1. Ba4PtO6 (R-3c): HSE06 computed bandgap 3.4 eV